The reaction AlCl* + F* + SiCl4(g) → AlCl2* + SiFCl3(g) at a top Al atom (originally bonded to 5 F) on α-AlF3(01-12) at its fivefold site (1.92 nm² cell) was studied in rev-vdW-DF2//r2SCAN+rVV10 (remark: not checked against measurements; a state may be metastable), where its reaction energy of ligand uptake equals 0.06 eV. The reaction Hf* + F* + Hacnac(g) → Hf(acnac)* + HF(g) (acnac = 4-iminopent-2-en-2-olate) at a top Hf atom (originally bonded to already come out onto the surface, 6.3 Å from its site, and has 6 F) on HfO₂(-111) (monoclinic, fluorinated surface, 18.3 F/nm²) (with surface reconstruction, 1.31 nm² surface cell) was studied in ωB97M-V//r2SCAN+rVV10 (remark: not checked against measurements; the surface has many rebuilt forms, and lower ones may exist; the surface is metastable, as it has a lower form), where its reaction energy of ligand uptake equals -0.95 eV. Within rev-vdW-DF2//r2SCAN+rVV10, the reaction Al* + F* + Hacac(g) → Al(acac)* + HF(g) at a top Al atom (originally bonded to 2 O and 2 F) on amorphous Al₂O₃ with 7.2×10¹⁴ F atoms/cm² (1.11 nm² surface cell) (remark: not checked against measurements; one patch of a glass that a learned potential made; the surface is metastable, as it has a lower form) is found to have a reaction energy of ligand uptake of -0.60 eV.